compound & symmetry & method & lowest optical phonon frequency at Γ (imaginary shown as negative) [cm-1] & direction-averaged optical dielectric constant \\
\hline
scandium indium nitride ScInN2 & P3m1 & GGA-PBEsol & 121.5 & 6.943 \\